Relaxed structures from a DFT study of interstitial O near the interface of amorphous HfO2 on amorphous In2O3

They can include metastable forms and reference structures, such as a clean host or a free molecule. Learned potentials proposed many of the starting structures, and made any amorphous part.

A periodic cell (Hf80In104O317, charge -1, net moment 1 μB), relaxed in HSE06:
501
Lattice="11 11 0 -11 11 0 0 0 26.2338" pbc="T T T"
O -0.122 9.501 0.024
O -0.112 20.493 0.045
Hf -3.282 8.143 0.236
Hf 7.723 8.126 0.248
Hf -5.47 5.54 0.343
O -1.483 7.179 0.306
O -5.186 9.479 0.27
O 5.778 9.477 0.309
Hf -5.465 16.524 0.316
O -1.481 18.179 0.323
O -0.015 4.525 0.395
O -0.005 15.554 0.39
O 3.837 6.467 0.534
In 1.763 5.676 0.613
In -1.166 11.24 0.629
In 9.832 11.227 0.638
O -9.948 11.836 0.588
O 1.05 11.862 0.568
In 1.784 16.696 0.612
O 3.851 17.503 0.569
O 7.734 11.843 0.748
O -3.265 11.864 0.733
O 2.703 3.673 0.992
O 2.716 14.686 1.001
O -8.222 9.685 1.129
O 2.737 9.716 1.104
In 0.753 2.888 1.425
In 4.225 8.319 1.374
In -5.274 11.366 1.381
In 5.726 11.366 1.41
In 0.757 13.911 1.418
In -6.682 8.334 1.464
O 6.49 7.143 1.614
O -7.223 12.29 1.593
O 3.779 12.298 1.617
O -4.526 7.198 1.654
O -2.346 9.345 1.69
O 8.648 9.348 1.702
O -1.102 1.951 1.921
In -0.284 8.329 1.912
O -1.093 12.971 1.9
In -0.277 19.336 1.933
In -3.063 13.844 2.014
In 7.952 13.878 2.043
O 1.497 7.24 2.086
O -5.436 15.638 2.092
O 5.566 15.655 2.118
O 1.476 18.21 2.122
In -8.881 11.155 2.463
In 2.108 11.169 2.452
O -4.902 13.045 2.616
O 6.118 13.058 2.62
In -6.817 14.111 2.669
In 4.204 14.103 2.692
O 0.995 4.747 2.88
O 0.973 15.71 2.876
O -2.706 4.754 2.963
O 0.229 10.152 3.071
O -2.757 15.671 3.107
O 0.237 21.14 3.104
O -5.351 10.197 3.193
O 1.35 1.951 3.299
O 5.657 10.255 3.273
O 1.343 12.95 3.294
In -4.419 5.929 3.441
O -6.784 7.612 3.442
O 4.224 7.606 3.362
In -3.517 9.206 3.353
In 7.495 9.264 3.375
In -4.491 16.974 3.417
In -0.838 5.332 3.633
In -0.836 16.343 3.612
O -0.955 7.434 3.749
O -0.979 18.427 3.74
In 2.364 6.474 3.79
In 2.382 17.486 3.819
In -0.719 12.457 3.937
In -0.722 1.466 3.953
O 3.472 4.59 4.144
O -2.752 12.983 4.051
O 8.247 13.063 4.11
O 3.473 15.544 4.156
O -3.797 7.575 4.492
O 7.194 7.609 4.455
O -8.316 10.569 4.51
O 2.685 10.577 4.506
In -4.682 11.976 4.528
In 1.585 3.625 4.644
In 6.341 12.01 4.567
O -6.712 13.111 4.592
O 4.357 13.057 4.639
In 1.572 14.615 4.638
O -0.557 3.441 4.774
O -0.584 14.434 4.805
In -6.737 9.107 4.941
In 4.233 9.089 4.856
O -3.084 10.457 4.916
In 0.81 9.587 5.031
O 7.9 10.499 4.967
In 0.822 20.621 5.087
O 2.25 8.048 5.291
In -2.79 14.655 5.339
O -4.586 5.031 5.409
O -4.634 16.087 5.368
O 2.266 19.059 5.351
O 1.243 16.597 5.532
In -2.688 3.582 5.581
O 1.266 5.592 5.568
In -2.04 18.511 5.637
O -0.311 0.466 5.697
O -1.761 5.48 5.698
In -2.027 7.505 5.653
O -0.275 11.453 5.674
O -1.8 16.486 5.659
In -6.227 14.781 5.782
In 4.783 14.766 5.803
O -5.883 10.868 6.045
In -7.795 11.929 6.087
In 3.204 11.902 6.123
O -4.336 13.476 6.132
O 5.089 10.745 6.174
O 6.684 13.411 6.224
O 1.803 2.554 6.417
O -0.616 8.871 6.444
O 1.813 13.534 6.391
O -0.645 19.888 6.462
O 4.642 7.973 6.631
In -1.976 10.529 6.624
O -6.262 8.075 6.722
In 8.984 10.537 6.69
In -0.273 15.863 6.948
In -0.213 4.91 7.027
In 2.609 6.724 6.988
In 2.57 17.709 6.993
In -4.983 6.376 7.13
In 6.008 6.371 7.137
O 4.183 5.249 7.218
O -3.359 7.857 7.239
O 7.598 7.853 7.176
O 4.155 16.284 7.164
O -1.344 3.072 7.41
O -6.78 13.393 7.413
O 4.207 13.402 7.44
In 0.34 1.551 7.536
O -9.126 10.886 7.543
In 0.341 12.552 7.521
O -1.298 14.054 7.492
O 1.909 10.906 7.6
In -5.004 12.34 7.727
In 5.982 12.371 7.846
In 5.697 9.364 7.897
O -3.555 10.799 7.979
O 1.602 5.002 8.133
In -5.117 9.268 8.133
O 7.388 10.757 8.088
O 1.533 15.961 8.097
O -0.866 6.395 8.345
O -0.973 17.362 8.275
O -0.839 11.032 8.376
O 10.123 11.07 8.403
In 2.967 3.575 8.543
O -3.639 5.063 8.54
O 1.619 18.647 8.545
O 1.701 7.664 8.573
In 0.388 9.227 8.59
In 2.952 14.597 8.567
O -3.76 16.13 8.588
In 0.354 20.262 8.581
O -6.313 10.939 8.848
O 4.681 10.986 8.99
In -2.683 7.053 9.094
O -5.051 7.396 9.126
O 5.951 7.684 9.107
In -2.754 18.119 9.069
In -2.255 3.421 9.337
O 1.5 13.143 9.343
In -2.29 14.447 9.332
O 1.555 2.104 9.357
In -8.318 11.278 9.531
O -4.373 13.301 9.507
In 2.648 11.327 9.605
O 6.596 13.376 9.568
In 0.636 17.014 9.639
In 0.74 6.004 9.746
O -1.408 8.796 9.695
O -1.461 19.841 9.704
O -0.463 4.232 9.917
In -2.344 10.72 9.947
In 8.585 10.76 10.044
O 4.105 15.232 10.106
O -0.588 15.345 10.097
In -4.986 15.383 10.128
In 6.095 15.501 10.119
O 4.032 4.091 10.204
O -4.354 9.797 10.356
O -9.584 9.896 10.37
O 1.386 9.931 10.43
O -1.674 12.718 10.609
O 9.278 12.716 10.602
In -5.337 11.637 10.687
O 6.598 10.044 10.844
In 5.546 11.899 10.818
In 0.477 2.887 11.134
In 0.344 13.792 11.072
O -3.12 4.214 11.248
O -3.052 7.21 11.176
In -5.278 7.883 11.174
In 5.658 7.946 11.16
O -3.082 18.232 11.162
O 3.572 7.379 11.264
O -7.277 11.929 11.251
O 3.577 12.182 11.311
O -3.201 15.142 11.259
O 3.595 18.375 11.291
O 0.458 7.136 11.448
O 0.453 18.079 11.381
O 1.672 4.784 11.523
O 1.727 15.617 11.493
O 5.732 5.83 11.665
O -5.223 5.813 11.756
In -1.319 8.209 11.813
In -1.33 19.211 11.782
In 1.982 19.538 11.83
In 1.998 8.552 11.864
In 3.688 16.351 11.921
In 3.665 5.37 11.98
O -2.06 10.19 12.057
O 8.897 10.174 12.187
O -4.246 11.952 12.355
In -2.773 13.452 12.385
In 8.333 13.538 12.383
O 6.674 12.265 12.471
In -3.269 5.751 12.745
O 0.943 12.495 12.676
In -3.358 16.75 12.682
O 1.219 1.78 12.773
O -0.755 3.651 12.819
In 0.229 16.391 12.782
In -7.717 13.037 12.926
O -0.755 14.593 12.878
In 0.243 5.496 13.01
O -5.196 8.72 13.126
In 6.975 10.318 13.126
In 3.031 13.247 13.053
O 4.477 14.68 13.098
O 5.798 8.64 13.169
O -6.585 14.689 13.156
O 0.163 19.934 13.215
O 0.159 9.041 13.288
In -0.543 10.974 13.256
O -1.496 17.663 13.342
O -1.488 6.747 13.405
In -3.784 10.204 13.4
O -7.947 9.026 13.542
O 3.095 9.055 13.542
In 10.119 10.658 13.801
O -1.761 12.526 13.996
O 9.304 12.56 13.987
O -3.905 14.326 13.989
O 7.258 14.522 14.099
O 3.984 6.07 14.176
O 1.698 14.765 14.182
O 4.033 17.044 14.159
O 1.438 4.134 14.32
Hf 0.192 2.615 14.543
O -4.284 16.977 14.521
O -4.221 6.015 14.564
O -7.294 11.911 14.591
O 3.681 11.988 14.566
Hf 0.159 13.57 14.58
O 0.877 17.283 14.551
O 0.825 6.577 14.73
Hf -6.514 8.067 14.691
Hf 4.503 8.071 14.749
O -2.283 9.28 14.76
In -8.784 10.385 14.818
In 2.259 10.436 14.799
Hf -5.59 15.319 14.846
Hf 5.445 15.328 14.761
O 8.966 9.213 14.908
Hf -0.499 18.734 14.992
Hf -0.527 8.06 15.136
O 6.956 11.294 15.109
O -10.485 11.495 15.091
O 0.488 11.502 15.074
O -4.1 11.39 15.183
Hf 2.421 5.524 15.533
Hf 2.482 16.426 15.485
O -1.292 3.624 15.617
Hf 7.971 13.245 15.567
Hf -3.05 13.343 15.608
O -1.18 14.53 15.727
O 1.062 19.758 15.718
O 6.166 8.328 15.835
O -4.894 8.383 15.815
O 1.183 8.917 15.761
O 3.563 3.845 15.912
O 3.651 14.836 15.93
O -7.197 9.71 16.077
O 3.88 9.77 16.054
Hf -6.058 11.63 16.209
Hf 4.947 11.616 16.176
O 5.941 13.601 16.196
O -3.426 15.41 16.196
O -1.733 6.56 16.273
O 3.282 7.245 16.308
O -5.128 13.594 16.271
O -1.647 17.527 16.278
O 3.279 18.169 16.262
Hf -3.829 6.861 16.421
Hf -3.84 17.764 16.444
O 0.944 2.392 16.546
Hf -2.886 10.166 16.544
Hf 8.158 10.115 16.6
O -1.859 11.907 16.585
O 9.146 11.915 16.557
O 0.995 13.346 16.569
O -5.277 5.37 16.669
O 5.494 5.539 16.764
O -0.913 9.509 16.978
Hf -1.578 4.739 17.24
Hf -1.618 15.72 17.263
O 1.745 16.03 17.329
Hf 2.266 19.537 17.348
O -0.832 20.782 17.268
Hf 0.083 0.714 17.443
O -2.962 3.269 17.427
O 1.725 5.063 17.377
Hf 2.26 8.552 17.407
O 6.248 10.68 17.446
Hf 0.086 11.731 17.391
O -4.77 10.676 17.482
Hf 2.567 3.113 17.619
O 3.693 12.161 17.615
Hf 2.593 14.1 17.642
O -3.145 8.399 17.736
O 7.954 8.368 17.727
O -7.298 12.192 17.651
O -2.921 14.107 17.747
O -9.346 10.45 17.801
O 1.544 10.429 17.927
Hf -4.777 15.094 17.937
Hf 6.25 15.011 17.973
O 0.649 7.505 18.134
O 0.661 18.485 18.14
O -3.347 5.634 18.227
O -3.375 16.688 18.313
O -6.602 14.502 18.532
O 4.427 14.424 18.558
O -0.401 4.433 18.771
Hf -1.075 8.625 18.83
O -2.543 10.403 18.834
O -0.382 15.435 18.794
O 8.358 10.441 18.892
Hf -1.018 19.608 18.891
O 1.493 1.649 18.957
O 1.53 12.688 18.96
O -0.922 1.531 19.067
Hf -4.428 9.652 19.131
Hf 6.519 9.694 19.148
O -0.873 12.512 19.054
O -7.834 9.012 19.181
O 3.222 9.061 19.2
Hf 1.197 5.812 19.353
O -5.159 7.817 19.375
O 5.85 7.847 19.41
Hf -8.057 11.138 19.355
Hf 2.931 11.171 19.385
Hf 1.203 16.815 19.35
O 2.124 3.881 19.623
O 3.117 6.291 19.571
O 2.147 14.899 19.625
O 3.14 17.263 19.58
O -1.966 7.204 19.915
O -6.032 10.676 19.93
O 4.976 10.788 19.911
O -1.973 18.211 19.981
Hf 0.241 2.914 20.123
Hf 0.253 13.925 20.121
O -4.865 15.458 20.092
O 6.147 15.465 20.07
Hf -3.853 6.385 20.216
Hf -3.858 17.397 20.245
O -0.513 9.886 20.272
O -0.512 20.914 20.307
Hf -2.048 11.591 20.443
Hf -6.981 7.666 20.509
Hf 4.013 7.666 20.52
Hf 8.929 11.593 20.463
Hf -6.895 14.652 20.499
Hf 4.103 14.67 20.522
O 0.483 7.421 20.642
O -3.781 12.772 20.646
O 7.21 12.798 20.648
O 0.474 18.444 20.627
O -7.301 12.684 20.765
O 3.661 12.712 20.825
O -3.808 10.214 21.071
O 7.133 10.222 21.12
O 0.284 4.901 21.166
O -9.05 10.723 21.214
O 1.934 10.733 21.221
O 0.303 15.916 21.179
O -2.567 5.126 21.301
O -1.387 13.456 21.339
O -2.57 16.128 21.331
O -1.399 2.465 21.361
O -5.52 6.651 21.516
O 5.456 6.659 21.532
Hf -5.368 11.756 21.537
Hf 5.634 11.777 21.57
Hf 0.845 9.081 21.747
Hf -1.099 6.526 21.843
Hf -3.574 14.489 21.838
Hf 0.856 20.086 21.764
Hf 7.451 14.49 21.86
Hf -1.099 17.528 21.857
O 1.108 2.454 21.982
O 3.207 4.695 21.964
O -3.193 7.567 22.027
O 1.107 13.467 21.997
O 3.213 15.71 21.985
O 2.772 8.056 22.057
O -3.207 18.579 22.071
O 2.781 19.055 22.051
O -5.628 13.838 22.155
O 5.381 13.862 22.16
O -1.666 11.101 22.389
O 9.301 11.106 22.412
O -0.989 8.503 22.658
O -6.732 10.932 22.748
O -0.985 19.507 22.673
O 4.263 10.919 22.751
Hf -8.515 12.055 22.809
Hf 2.494 12.071 22.811
Hf -2.952 9.542 22.891
Hf 8.033 9.539 22.918
Hf 1.327 4.434 22.989
Hf 1.335 15.445 23.004
O -4.537 4.785 23.216
O 0.669 6.45 23.175
O -4.556 15.783 23.205
O 0.695 17.464 23.178
Hf -0.756 1.759 23.289
Hf -0.751 12.768 23.275
Hf -4.534 6.806 23.39
Hf 6.438 6.808 23.398
O -4.204 11.302 23.531
O -2.776 13.765 23.509
O 8.22 13.761 23.532
O -4.845 8.833 23.638
O 6.776 11.312 23.562
Hf -6.575 15.383 23.614
Hf 4.44 15.394 23.631
O 6.147 8.834 23.689
O 1.137 9.009 23.847
O -10.169 11.571 23.804
O 0.839 11.578 23.819
O -7.991 13.801 23.816
O 3.019 13.814 23.827
O -1.746 6.245 23.932
O -1.711 17.251 23.947
O 1.152 20.015 23.855
O -0.225 3.628 23.985
O 4.538 6.425 24.009
Hf 2.594 7.292 24.028
O -0.222 14.63 23.989
O 4.556 17.432 23.996
Hf 2.609 18.296 24.024
O 2.495 5.203 24.476
O 2.507 16.215 24.498
Hf -5.974 10.294 24.551
Hf 5.017 10.306 24.57
Hf -0.54 7.85 24.708
Hf -0.531 18.861 24.718
O -2.428 8.99 24.81
O 8.582 8.998 24.832
O -7.491 8.921 24.916
O 3.488 8.923 24.932
O -7.856 11.435 24.883
O 3.153 11.453 24.881
O -1.619 12.106 25.017
O 9.386 12.111 25.037
Hf -3.547 12.741 25.087
Hf 7.453 12.74 25.121
In -1.577 4.674 25.299
In -1.571 15.676 25.297
O -4.124 6.569 25.433
O -4.11 17.558 25.417
Hf 1.759 10.138 25.534
O -6.026 14.891 25.517
O 4.979 14.912 25.535
O 1.239 7.293 25.61
Hf -9.21 10.099 25.57
O -5.504 12.13 25.582
O 5.49 12.138 25.613
O 1.263 18.326 25.622
In -7.443 13.247 25.877
In 3.562 13.258 25.892
O -3.114 3.55 26.191
O -3.116 14.559 26.183

A periodic cell (Hf80In104O317, charge -2), relaxed in HSE06:
501
Lattice="11 11 0 -11 11 0 0 0 26.2338" pbc="T T T"
O -0.119 9.498 0.037
O -0.111 20.49 0.039
Hf -3.289 8.136 0.234
Hf 7.731 8.122 0.247
Hf -5.475 5.537 0.345
Hf 5.486 5.551 0.295
O -1.49 7.175 0.309
O -5.193 9.47 0.272
O 5.791 9.488 0.289
O -1.474 18.178 0.32
O -0.024 4.518 0.395
O 0.002 15.552 0.394
O 3.795 6.491 0.565
In -1.16 11.242 0.618
In 9.837 11.225 0.628
O -9.948 11.837 0.582
O 1.058 11.861 0.567
In 1.784 16.701 0.62
O 3.848 17.501 0.568
In 1.736 5.685 0.665
O -3.256 11.844 0.728
O 7.741 11.838 0.734
O 2.701 3.673 0.995
O 2.722 14.684 0.998
O -8.224 9.691 1.116
O 2.746 9.712 1.111
In 0.754 2.881 1.415
In 4.262 8.336 1.401
In -5.266 11.366 1.378
In 5.734 11.371 1.394
In 0.766 13.911 1.419
In -6.698 8.332 1.466
O 6.445 7.188 1.62
O -7.217 12.291 1.596
O 3.788 12.297 1.607
O -4.531 7.189 1.656
O -2.356 9.33 1.697
O 8.649 9.335 1.708
O -1.103 1.948 1.915
In -0.31 8.344 1.926
O -1.089 12.967 1.894
In -0.275 19.335 1.934
In -3.051 13.86 2.014
In 7.954 13.876 2.036
O 1.454 7.253 2.123
O -5.443 15.653 2.068
O 5.565 15.65 2.122
O 1.494 18.234 2.117
In -8.88 11.155 2.456
In 2.112 11.17 2.451
O -4.889 13.052 2.604
O 6.122 13.055 2.615
In -6.808 14.119 2.663
In 4.2 14.1 2.693
O 0.993 4.753 2.87
O 1.003 15.74 2.885
O -2.706 4.753 2.957
O -2.714 15.728 2.965
O 0.211 10.179 3.087
O 0.236 21.146 3.105
O -5.349 10.209 3.196
O 1.35 1.952 3.295
O 5.647 10.251 3.252
O 1.359 12.958 3.289
In -4.418 5.928 3.443
O -6.793 7.617 3.446
O 4.187 7.634 3.382
In -3.526 9.206 3.36
In 7.472 9.244 3.367
In -4.429 16.933 3.396
In -0.84 5.337 3.631
In -0.838 16.322 3.608
In 2.361 6.492 3.809
O -0.979 7.438 3.76
In 2.366 17.487 3.829
O -0.947 18.416 3.75
In -0.719 1.463 3.945
In -0.718 12.441 3.92
O 3.473 4.592 4.142
O -2.748 13.028 4.072
O 8.248 13.058 4.109
O 3.479 15.54 4.167
O 7.21 7.58 4.444
O -3.812 7.578 4.503
O -8.318 10.573 4.505
O 2.671 10.59 4.512
In -4.676 11.991 4.526
In 1.586 3.631 4.637
In 6.342 12.004 4.564
O -6.694 13.115 4.588
O 4.36 13.053 4.639
In 1.571 14.621 4.651
O -0.558 3.443 4.763
O -0.568 14.421 4.76
In -6.744 9.108 4.946
In 4.216 9.1 4.874
O -3.075 10.477 4.905
In 0.801 9.603 5.046
O 7.888 10.485 4.956
In 0.822 20.623 5.089
O 2.236 8.064 5.321
O -4.579 5.031 5.413
O -4.591 16.058 5.364
O 2.263 19.062 5.361
In -2.699 14.579 5.508
In -2.681 3.575 5.581
O 1.267 5.596 5.566
O 1.258 16.595 5.565
In -2.025 18.498 5.627
O -0.322 0.465 5.694
O -1.761 5.478 5.699
In -2.035 7.503 5.662
O -0.284 11.47 5.683
O -1.771 16.469 5.668
In -6.209 14.786 5.777
In 4.789 14.766 5.801
O -5.889 10.861 6.048
In -7.799 11.936 6.081
In 3.205 11.908 6.13
O 5.08 10.743 6.164
O -4.334 13.447 6.162
O 6.685 13.408 6.224
O 1.792 2.558 6.408
O 1.812 13.543 6.41
O -0.632 8.883 6.451
O -0.639 19.884 6.461
O 4.651 7.974 6.634
In -1.987 10.538 6.63
O -6.279 8.064 6.731
In 8.98 10.523 6.679
In -0.212 4.916 7.03
In 2.62 6.729 7
In -0.254 15.919 7.018
In 2.589 17.725 7.019
In -4.985 6.372 7.142
In 6.032 6.371 7.116
O 4.195 5.257 7.206
O -3.369 7.848 7.244
O 7.622 7.848 7.169
O 4.167 16.275 7.178
O -1.345 3.082 7.418
O -6.79 13.399 7.405
O 4.21 13.402 7.44
O -1.366 14.08 7.416
In 0.336 1.545 7.53
O -9.121 10.901 7.535
In 0.339 12.56 7.528
O 1.9 10.909 7.605
In -5.03 12.323 7.741
In 5.707 9.366 7.9
In 5.986 12.38 7.857
O -3.566 10.786 7.985
O 1.603 5.009 8.136
In -5.137 9.27 8.139
O 7.387 10.767 8.064
O 1.558 15.989 8.13
O -0.872 6.407 8.34
O -0.932 17.418 8.321
O -0.851 11.056 8.38
O 10.122 11.058 8.397
In 2.962 3.573 8.546
O -3.656 5.066 8.571
O 1.692 7.672 8.573
In 0.386 9.243 8.598
In 2.954 14.595 8.566
O -3.751 16.127 8.571
O 1.644 18.652 8.585
In 0.323 20.22 8.604
O -6.33 10.936 8.862
O 4.679 10.983 8.983
In -2.686 7.062 9.103
O -5.063 7.411 9.135
O 5.965 7.671 9.086
In -2.745 18.128 9.088
In -2.268 3.444 9.348
In -2.323 14.421 9.324
O 1.534 2.112 9.353
O 1.504 13.148 9.352
In -8.341 11.279 9.534
O -4.387 13.3 9.505
In 2.648 11.333 9.614
O 6.588 13.375 9.587
In 0.742 6.016 9.748
O -1.411 8.815 9.696
In 0.672 17.005 9.72
O -1.471 19.83 9.722
O -0.486 4.269 9.936
O -0.565 15.285 9.947
In -2.36 10.734 9.96
In 8.609 10.77 10.029
O 4.073 15.228 10.137
In -4.986 15.404 10.123
In 6.067 15.49 10.146
O 4.032 4.089 10.199
O -4.37 9.816 10.376
O -9.61 9.906 10.378
O 1.391 9.932 10.44
O -1.705 1.757 10.606
O -1.696 12.723 10.611
In -5.356 11.655 10.707
O 6.637 10.026 10.793
In 5.563 11.848 10.83
In 0.439 2.883 11.126
In 5.667 7.945 11.136
In 0.336 13.852 11.091
O -3.056 7.236 11.175
O 3.573 7.379 11.221
In -5.308 7.902 11.179
O -7.3 11.959 11.248
O -3.195 15.164 11.24
O -3.1 18.23 11.183
O -3.148 4.223 11.281
O 3.595 12.154 11.322
O 3.564 18.39 11.291
O 0.408 18.105 11.437
O 1.662 4.781 11.519
O 0.461 7.149 11.452
O 1.658 15.717 11.504
O 5.722 5.834 11.649
O -5.246 5.833 11.757
In -1.312 8.23 11.816
In 2.02 8.549 11.871
In 3.659 16.372 11.948
In -1.369 19.211 11.854
In 1.948 19.553 11.85
In 3.662 5.372 11.983
O -2.058 10.205 12.068
O 8.96 10.23 12.11
O -4.254 11.974 12.367
In -2.782 13.482 12.392
In 8.309 13.545 12.409
O 6.705 12.214 12.466
In -3.287 5.792 12.734
O 0.953 12.546 12.677
In -3.403 16.75 12.74
O 1.2 1.779 12.77
O -0.77 3.664 12.835
In -7.727 13.082 12.925
O -0.765 14.637 12.859
In 0.195 16.462 12.928
In 0.24 5.508 13
O -5.188 8.716 13.136
O 5.773 8.701 13.109
In 7.068 10.279 13.147
In 3.032 13.222 13.057
O 4.447 14.682 13.105
O -6.565 14.703 13.169
O 0.165 9.059 13.294
In -0.541 10.996 13.267
O 0.159 19.955 13.278
O -1.495 6.768 13.4
In -3.79 10.22 13.405
O -1.568 17.678 13.415
O -7.927 9.059 13.517
O 3.116 8.995 13.566
In 10.151 10.704 13.752
O -1.752 12.558 13.993
O 9.296 12.564 14.002
O -3.869 14.437 13.963
O 3.876 6.083 14.124
O 7.226 14.433 14.153
O 1.635 14.854 14.191
O 3.995 17.061 14.153
O 1.436 4.138 14.316
Hf 0.183 2.638 14.53
O -4.565 17.197 14.453
O -4.212 5.965 14.566
O -7.295 11.932 14.575
O 3.66 11.984 14.581
Hf 0.134 13.596 14.592
O 0.788 6.564 14.743
Hf 4.604 8.016 14.704
Hf -6.538 8.074 14.697
O 8.798 9.274 14.659
O 0.786 17.358 14.717
O -2.288 9.291 14.767
In -8.771 10.412 14.789
In 2.278 10.393 14.805
Hf 5.436 15.293 14.784
Hf -5.572 15.378 14.886
O 0.517 0.524 15.111
Hf -0.537 8.066 15.137
O 6.9 11.306 15.113
O 0.518 11.512 15.058
O -4.103 11.407 15.181
Hf -0.571 18.883 15.19
Hf 2.409 5.549 15.529
Hf 2.45 16.449 15.504
O -1.302 3.583 15.649
Hf 7.971 13.18 15.62
Hf -3.063 13.425 15.649
O -1.228 14.552 15.725
O 1.153 19.815 15.707
O -4.913 8.351 15.81
O 6.293 8.439 15.778
O 1.18 8.896 15.768
O 3.552 3.866 15.914
O 3.633 14.832 15.913
O -7.196 9.732 16.076
O 3.914 9.755 16.057
O -3.537 15.552 16.113
Hf -6.062 11.633 16.195
Hf 4.94 11.591 16.183
O -5.138 13.602 16.25
O 5.936 13.593 16.246
O -1.735 6.548 16.275
O 3.316 7.253 16.292
O -1.738 17.533 16.34
O 3.292 18.172 16.284
Hf -3.833 6.85 16.42
Hf -3.887 17.709 16.444
Hf 8.02 9.96 16.483
Hf -2.879 10.204 16.542
O 0.94 2.426 16.562
O 9.145 11.743 16.55
O -1.843 11.931 16.562
O 0.978 13.366 16.562
O -5.272 5.349 16.672
O 5.431 5.551 16.815
O -1.021 20.246 16.897
O -0.906 9.535 16.979
Hf -1.587 4.728 17.254
Hf -1.746 15.659 17.311
Hf 0.097 0.793 17.39
O 1.733 5.082 17.391
Hf 2.281 8.539 17.404
Hf 0.097 11.724 17.377
O 1.786 16.025 17.359
Hf 2.262 19.537 17.354
O -2.946 3.225 17.467
O -4.776 10.676 17.469
O 6.261 10.707 17.482
Hf 2.6 3.15 17.628
O -7.346 12.157 17.625
O 3.704 12.158 17.63
Hf 2.594 14.094 17.639
O -3.14 8.402 17.719
O 7.75 8.319 17.802
O -2.934 14.042 17.826
O -9.52 10.412 17.877
O 1.577 10.43 17.89
Hf -4.723 15.043 17.922
Hf 6.255 14.985 17.977
O 0.652 7.514 18.147
O 0.673 18.474 18.127
O -3.344 5.615 18.224
O -3.413 16.664 18.353
O -6.573 14.439 18.543
O 4.423 14.435 18.557
O -0.395 4.435 18.773
Hf -1.085 8.621 18.816
O 8.487 10.332 18.822
O -2.556 10.406 18.824
O -0.382 15.422 18.778
Hf -1.101 19.573 18.821
O 1.498 1.677 18.942
O 1.545 12.682 18.945
O -0.919 1.539 19.029
Hf -4.438 9.649 19.116
Hf 6.571 9.656 19.137
O -0.836 12.46 19.066
O -7.83 9.038 19.173
O 3.191 9.043 19.222
Hf 1.195 16.802 19.334
Hf 1.205 5.819 19.361
O -5.155 7.806 19.359
Hf -8.082 11.149 19.359
Hf 2.943 11.156 19.375
O 5.817 7.859 19.494
O 2.141 3.892 19.63
O 3.122 6.292 19.589
O 2.148 14.887 19.637
O 3.135 17.27 19.579
O -1.959 7.189 19.908
O -6.038 10.683 19.917
O 4.984 10.742 19.915
O -1.965 18.185 19.959
Hf 0.249 2.916 20.118
Hf 0.252 13.914 20.104
O -4.872 15.441 20.126
O 6.154 15.451 20.076
Hf -3.851 6.377 20.215
O -0.519 9.859 20.269
Hf -3.882 17.379 20.259
O -0.503 20.869 20.254
Hf -2.053 11.589 20.432
Hf 8.964 11.551 20.427
Hf -6.981 7.669 20.497
Hf -6.88 14.641 20.504
Hf 4.1 14.656 20.519
Hf 4.005 7.664 20.554
O 7.23 12.77 20.618
O 0.49 18.399 20.639
O 0.497 7.403 20.668
O -3.786 12.75 20.664
O -7.315 12.669 20.776
O 3.672 12.694 20.811
O -3.818 10.188 21.065
O 7.198 10.219 21.072
O 0.286 4.888 21.17
O -9.069 10.723 21.209
O 1.933 10.722 21.223
O 0.293 15.892 21.185
O -1.385 2.432 21.338
O -2.561 5.109 21.294
O -1.389 13.449 21.325
O -2.577 16.12 21.335
O -5.519 6.657 21.509
Hf -5.371 11.737 21.536
Hf 5.644 11.76 21.543
O 5.435 6.624 21.578
Hf 0.842 20.066 21.73
Hf -1.097 6.514 21.845
Hf 0.843 9.074 21.756
Hf -3.579 14.475 21.831
Hf 7.451 14.469 21.834
Hf -1.092 17.504 21.845
O 1.111 2.445 21.982
O 3.213 4.683 21.972
O -3.188 7.55 22.021
O 1.107 13.451 21.992
O 3.218 15.699 21.984
O 2.781 19.048 22.041
O 2.768 8.046 22.098
O 5.392 13.836 22.145
O -3.212 18.569 22.056
O -5.632 13.817 22.165
O -1.667 11.088 22.376
O 9.336 11.08 22.381
O -0.99 8.491 22.663
O -6.737 10.907 22.745
O 4.275 10.916 22.742
O -0.986 19.488 22.658
Hf -8.509 12.045 22.807
Hf 2.497 12.057 22.804
Hf -2.952 9.531 22.884
Hf 8.044 9.524 22.902
Hf 1.332 4.425 22.992
Hf 1.335 15.428 22.999
O -4.539 4.77 23.198
O 0.656 6.429 23.197
O -4.547 15.759 23.222
O 0.683 17.443 23.189
Hf -0.747 1.744 23.271
Hf -0.749 12.756 23.259
Hf -4.528 6.79 23.387
Hf 6.46 6.785 23.41
O -4.207 11.281 23.525
O 6.794 11.29 23.537
O -2.77 13.738 23.496
O 8.227 13.744 23.508
O -4.841 8.815 23.643
Hf -6.57 15.371 23.618
Hf 4.441 15.386 23.627
O 6.151 8.818 23.671
O -10.159 11.566 23.815
O 0.843 11.562 23.812
O -7.99 13.79 23.821
O 3.023 13.804 23.821
O 1.144 20.004 23.837
O -1.762 6.236 23.932
O 1.13 8.993 23.865
O -1.728 17.24 23.943
O -0.224 3.61 23.982
O -0.218 14.614 23.991
O 4.559 17.423 23.991
Hf 2.608 18.287 24.011
O 4.569 6.402 24.09
Hf 2.598 7.276 24.058
O 2.504 5.193 24.469
Hf -5.971 10.283 24.55
O 2.511 16.207 24.489
Hf 5.024 10.294 24.557
Hf -0.543 7.838 24.714
Hf -0.527 18.845 24.707
O -2.427 8.982 24.81
O 8.582 8.982 24.82
O -7.495 8.911 24.906
O 3.494 8.918 24.935
O -7.847 11.426 24.884
O 3.158 11.442 24.876
O -1.612 12.083 25.001
O 9.388 12.088 25.016
Hf -3.537 12.726 25.082
Hf 7.461 12.728 25.1
In -1.575 4.66 25.286
In -1.565 15.665 25.296
O -4.128 6.558 25.435
O -4.096 17.543 25.439
Hf -9.214 10.091 25.549
Hf 1.766 10.13 25.539
O -6.034 14.886 25.529
O 4.981 14.908 25.534
O 1.233 7.278 25.626
O -5.497 12.12 25.578
O 5.499 12.134 25.588
O 1.267 18.322 25.616
In -7.442 13.239 25.879
In 3.565 13.252 25.884
O -3.108 3.532 26.177
O -3.09 14.522 26.163
